Computed values

tetragonal NiMo4Ta5(101) surface [P4/mmm], 9.4-Å-thick slab by v2-sregTM -> calculated Eg 0.00 eV